With HSE06 on r2SCAN+rVV10 geometries, we obtain for Er-doped monoclinic ZrO₂ (P21/c) with Er on 6.25% of cation sites and charge-compensating vacancies on 1.56% of O sites (+2% biaxial strain relative to the polar phase's (001) plane, lowest-energy orientation for this phase, one Zr₃₀Er₂O₆₃ SQS cell) (remark: not checked against measurements) an energy relative to the polar Pca21 film of -92.0 meV per formula unit.
With r2SCAN, we obtain for an O atom (bonded to 1 Ga and 2 Zn; 3.01 Å from the defect) (the higher in shift of 2 such) at an O vacancy holding one H (charge -1; as H on metal; the missing O was bonded to 1 Ga and 2 Zn; nearest metals Ga at 1.8 Å, Zn at 1.9 Å, Zn at 2.5 Å, Ga at 2.9 Å and Zn at 3.4 Å) in amorphous indium gallium zinc oxide with an atomic ratio of In:Ga:Zn = 1:3:6 (remark: not checked against measurements; a learned potential made the glass; it may ionize in a larger cell; metals trap two of the electrons, and in HSE06 such forms are almost never as stable as charge +1; without the cell's charged background, about 0.2 eV higher per unit of positive charge; with the core hole its sign may differ) an initial-state O 1s binding-energy shift (relative to its element's mean in the defect-free film) of -0.10 eV and an initial-state O 1s binding-energy shift (relative to the same atom without the defect) of 0.26 eV.
With HSE06 on r2SCAN geometries, we obtain for an O atom (bonded to 1 In and 2 Ga at 1.81 to 2.12 Å) in amorphous indium gallium zinc oxide with an atomic ratio of In:Ga:Zn = 1:4:1 (pristine, quenched model 8) (remark: such values missed their lab check; a learned potential made the glass) a quadrupole coupling C_Q of ¹⁷O of 5.49 MHz.
With PBEsol + non-self-consistent spin-orbit coupling on rescaled r2SCAN geometries, we obtain for a free-standing 3.92 nm thick (0001) film of Ta2N [P-3m1] (24 atomic layers, both faces Ta-terminated and cut 1.26 Å above the next N layer, 300 K, current along [11-20]) (remark: not checked against measurements) a ballistic conductance per width of 24.6 G₀/nm, a ballistic conductance per cross-sectional area of 0.489 ×10¹⁵ S/m², a ratio to the bulk's ballistic conductance per area of 0.747 and a ratio to the bulk's conductivity (at the same constant relaxation time) of 0.600.
With PBEsol with a finer k-mesh on r2SCAN+rVV10 geometries, we obtain for a shorted Hf₀.₅Zr₀.₅O₂ FeCAP (Pca21 phase, (001) orientation) with RuAl(110) on both sides (10-cation-layer film, cation-ordered, RuAl electrodes (CsCl structure) strained to the film's lattice, monodomain, sharp interfaces, polarization referenced to the cubic fluorite phase) (remark: the same calculation in r2SCAN+rVV10 missed its lab check; includes any change in the interface's bonding) a change in the electron barrier on polarization switching (pointing away from the electrode minus toward it) of -0.04 eV.
Calculations on the reaction N-SiH(NH2)2* + NH3 → N-Si(NH2)3* + H2 (co-reactant's ligand exchange; following N-H* + SiH2Cl2 → N-SiH2Cl* + HCl and then N-SiH2Cl* + NH3 → N-SiH2(NH2)* + HCl and then N-SiH2(NH2)* + NH3 → N-SiH(NH2)2* + H2; the grafted Si is bonded to one NH of the surface) on (0001) surface of β-Si₃N₄ covered with NH₂ (6.0 nm⁻²) and NH (6.0 nm⁻²) (A_cell = 1.50 nm²) with transition-state theory on HSE06-D3(BJ)//r2SCAN+rVV10 with a CCSD(T) cluster correction (remark: r2SCAN+rVV10 missed its lab check on barriers; a higher saddle may lie on the way) yield a log10 of the rate constant of crossing the barrier in s⁻¹ (from the adsorbed state, 300 °C) of -4.1 and a log10 of the rate constant of crossing the barrier in s⁻¹ (from the adsorbed state, 400 °C) of -1.8.
Calculations on AlEt3 adsorbed on amorphous HfO2 with 6.7 F per nm² (intact molecule, surface coverage 0.84 nm^-2) with HSE06-D3//r2SCAN+rVV10 (remark: not checked against measurements; one small patch, and a learned potential made the glass; counts from the monomer, though the vapour can be largely dimers; the surface is metastable, as it has a lower form) yield an adsorption energy (negative if bound) of -2.13 eV.
With PBEsol, we obtain for the band of the Si-O stretch of OH bonded to Si (mixed with the bend of OH bonded to Si; motion of the slab's own bonds; the higher in wavenumber of 2 such; 2 modes per cell) at the reacting site after the step O-Ru(C5H5)* + H2O + H2O → O-Ru(OH)* + CpH + H2O (earlier: RuCp2 binds at O-H and loses Cp as CpH) on α-cristobalite SiO2(101) with 4.9 single silanols per nm² (1.6 nm² cell) (remark: the product may have lower forms) a mean length of the stretching bonds of 1.629 Å.
With harmonic transition-state theory on r2SCAN+rVV10//rev-vdW-DF2, we obtain for the AlClI₃* → AlClI₂* + I* step on a θ-CuAl₂(101) slab with mixed Al/Cu termination (remark: the same calculation in rev-vdW-DF2 missed its lab check on barriers) a log10 of the forward rate constant in s⁻¹ (200 °C) of 11.1, a log10 of the forward rate constant in s⁻¹ (300 °C) of 11.4, a log10 of the forward rate constant in s⁻¹ (400 °C) of 11.5 and a log10 of the backward rate constant in s⁻¹ (300 °C, per site at unit coverages) of 0.8.
With LAK on r2SCAN geometries, we obtain for an O atom (bonded to 3 Ga and 1 Zn; 3.18 Å from the defect) at interstitial H (charge -1; as a hydroxyl; nearest metals Ga at 2.4 Å, Ga at 2.5 Å, Ga at 2.6 Å, Ga at 2.8 Å and Zn at 3.0 Å) in amorphous Ga-Zn oxide (Ga:Zn = 2:1) (remark: such values missed their lab check; a learned potential made the glass; metals trap two of the electrons; includes a lasting rearrangement of the glass) a quadrupole coupling C_Q of ¹⁷O of 2.46 MHz.
With HISS + transition-state theory with r2SCAN prefactors, we obtain for interstitial H in amorphous In-Ga-Zn-O with an In:Ga:Zn atomic ratio of 3:1:1 (remark: a learned potential made the glass; the activation energy is too high, to judge by measurements) a standard deviation over samples of the activation energy of the defect's diffusivity (charge +1, 100 to 400 °C) of 0.12 eV.
Calculations on C on Si's site next to vanadium (V, which isn't a vacancy) on Si's site in 4H-SiC [P63mc] (4H polytype, charge +1, on the Si site with 4 C at 1.88 to 1.89 Å and the Si site with 4 C at 1.89 to 1.90 Å) with r2SCAN yield a Bader charge of C (one atom 1.0 Å from the defect's centre) of -1.65 e, a Bader charge of C (one atom 1.5 Å from the defect's centre) of 0.10 e, a Bader charge of C (mean over 2 atoms 2.3 Å from the defect's centre) of -2.00 e, a Bader charge of C (mean over 2 atoms 2.5 Å from the defect's centre) of -2.32 e, a Bader charge of Si (mean over 2 atoms 2.6 Å from the defect's centre) of 2.70 e and a Bader charge of C (one atom 3.0 Å from the defect's centre) of -1.98 e.